Calculated properties

A vacancy of N next to a vacancy of Si in beta-Si3N4 (P63/m) (charge 0, spin 1/2, on the N site with 3 Si at a mean 1.73 Å, about Cs symmetry, nucleus: N with 2 Si at 1.71 Å, with the most spin) was studied in PBEsol on HSE06 geometries, where its ¹⁴N Fermi contact hyperfine constant equals 27.4 MHz, its ¹⁴N anisotropic hyperfine constant b (A∥ = a + 2b) equals 26.2 MHz, its ¹⁴N nuclear quadrupole coupling constant equals 2.76 MHz and its Voronoi spin population of the atom equals 0.559 electrons.